Calculated properties

When a Zn atom (bonded to 4 O; to 5 O without the defect; 2.67 Å from the defect) at an O vacancy (charge 0; the missing O was bonded to 2 Ga and 1 Zn; nearest metals Ga at 2.3 Å, Zn at 2.7 Å, Ga at 3.1 Å, Ga at 3.2 Å and Zn at 3.5 Å) in InGaZnO4 in the amorphous state is calculated with HSE06 on r²SCAN geometries (remark: such values missed their lab check; a learned potential made the glass; includes a lasting rearrangement of the glass), the electric quadrupole interaction constant C_Q(⁶⁷Zn) is -27.4 MHz.